We ran PBE on a slab model of the (100) surface of MnP (thickness ≈ 8 Å) and found that its work function is 4.91 eV.